{"compound": "CuPt-ordered In0.5Ga0.5Sb", "method": "PET-OMat-S (machine-learned potential)", "average volume per atom [A^3/atom]": 33.3}